vdW-DF3-opt1 predicts that ScFe2SiC (space group Cmcm) has a V/N of 12 Å³/atom.
HSE06 hybrid DFT predicts that Y6CuSe3S2 (0 1 0) (space group C2/m, monoclinic) (5.9 Å thick layer) has a workfunction of 2.6 eV.